Compound, Symmetry, System, Functional, Tensile surface stress τ averaged over in-plane directions [N/m]
W3Mo, Fm-3m, "(111) surface, ending in half a plane of Mo over W", DFT-r2SCAN, 2.0
Be5Fe (110), F-43m, half a plane of Be termination above FeBe3, DFT-r2SCAN, 1.5
Cs4O3Pb (001), P21, O termination above Cs, r²SCAN+rVV10, 0.1
rock-salt GaTe (110), -, GaTe termination above GaTe, DFT-r2SCAN, 1.3